Simulation summary

| compound | space group | system | theory | remark | surface energy γ [J m-2] | experiment |
|---|---|---|---|---|---|---|
| Ti2WRu | P4/mmm | (110) surface, 8.7 Å film | PBEsol | - | 2.9 | - |
| Ti3Mo2Co (101) surface | P4/mmm, no. 123 | 11.6 Å thin film | optB88-vdW | doubtful: it includes the strain energy of another functional's geometry | 2.6 | - |
| Ba2PdPH (010) surface | P2_1/m, no. 11 | 6.6 Å thin film | LDA | doubtful: it includes the strain energy of another functional's geometry | 0.7 | - |
| Mg2AgInSe4 (010) surface | Cm, no. 8 | 6.4 Å thin film | HSE06 | - | 0.4 | - |
| LaRhGe | C2/m | (001) surface, 10.4 Å film | HSE06 | doubtful: it includes the strain energy of another functional's geometry | 0.8 | - |
| RaCd2P2 (11-20) surface | P-3m1, no. 164 | 6.6 Å thin film | r2SCAN | - | 0.6 | - |
| YSc2Te4 | C2/m | (001) surface, 6.4 Å film | HSE03 | doubtful: it includes the strain energy of another functional's geometry | 0.9 | - |
| Zr4GeSi | P4/mcc | (101) surface, 4.1 Å film | PBEsol | - | 2.1 | - |
| Li3SmBi2 (10-10) surface | P-3m1, no. 164 | 8.1 Å thin film | PET-OMat-S (machine-learned potential) | - | 0.7 | - |
| TiCuGeSi | P4/nmm | (100) surface, 10.8 Å film | HSE06 | doubtful: it includes the strain energy of another functional's geometry | 2.0 | - |
| ZnSe (010) surface | Pmmn, no. 59 | 12.3 Å thin film | r2SCAN | - | 0.2 | ZnSe (F-43m): surface energy 0.6 J/m² ((110) face, fracture energy, fracture experiments) |
| UHg2 (11-20) surface | P6/mmm, no. 191 | 7.6 Å thin film | MACE-MPA-0 (machine-learned potential) | - | 0.7 | - |
| ordered Hf0.8Ti0.2N (110) surface | I4/m, no. 87 | 5.0 Å thin film | PBEsol | - | 2.5 | - |
| K2AuCoO4 (010) surface | Amm2, no. 38 | 6.6 Å thin film | r2SCAN | - | 0.3 | - |
| FeRhCo2 (100) surface | I-4m2, no. 119 | 7.2 Å thin film | PBEsol | - | 2.7 | - |
| AuAg3 (001) surface | Cmcm, no. 63 | 9.4 Å thin film | rMS-RPBEl | doubtful: it includes the strain energy of another functional's geometry | 0.8 | - |
| RbKNaSb (110) surface | F-43m, no. 216 | 5.8 Å thin film | PET-OMat-S (machine-learned potential) | - | 0.1 | - |
| Sc4Ru3Co (100) surface | I4/mmm, no. 139 | 4.4 Å thin film | PBEsol | - | 2.0 | - |
| Ca4PdIn (110) surface | C2/c, no. 15 | 14.5 Å thin film | PET-MAD-S 1.6 (machine-learned potential) | - | 0.7 | - |
| HgZnS2 | Cm | (010) surface, 3.9 Å film | HSE06 | - | 0.2 | - |
| Pt3Sn2 (001) surface | Pnma, no. 62 | 8.8 Å thin film | HSE06 | doubtful: it includes the strain energy of another functional's geometry | 0.9 | - |
| Pd3CuIn2 (110) surface | P4/mmm, no. 123 | 6.9 Å thin film | r2SCAN+SOC | doubtful: it includes the strain energy of another functional's geometry | 1.0 | - |
| Mg2Sc2MnS6 (110) surface | C2/m, no. 12 | 15.7 Å thin film | optPBE-vdW | doubtful: it includes the strain energy of another functional's geometry | 0.9 | - |
| LaZnRhGe2 (100) surface | I-4m2, no. 119 | 8.3 Å thin film | optB88-vdW | doubtful: it includes the strain energy of another functional's geometry | 1.3 | - |
| W5Ag (010) surface | Cmmm, no. 65 | 13.9 Å thin film | PBEsol | - | 4.3 | - |
| CoNi2Cu5 | R3m | (11-20) surface, 6.2 Å film | PET-OMat-S (machine-learned potential) | - | 2.0 | - |
| ZrTiNb2N4 (11-20) surface | P3m1, no. 156 | 6.0 Å thin film | MS-B86bl | doubtful: it includes the strain energy of another functional's geometry | 2.4 | - |
| CeTiGe (100) surface | I4/mmm, no. 139 | 4.0 Å thin film | PBEsol+SOC | - | 1.5 | - |
| Zr3TaSi2 (110) surface | Fmm2, no. 42 | 4.5 Å thin film | r2SCAN | - | 2.1 | - |
| Pd2Sn | P-62m | (10-10) surface, 19.2 Å film | BEEF-vdW | doubtful: it includes the strain energy of another functional's geometry | 1.2 | - |
| Fe3CoPt4 (110) surface | P4/mmm, no. 123 | 5.7 Å thin film | EAM (force field) | - | 2.6 | - |
| SrMgAg (100) surface | Pnma, no. 62 | 7.7 Å thin film | HSEsol | doubtful: it includes the strain energy of another functional's geometry | 0.7 | - |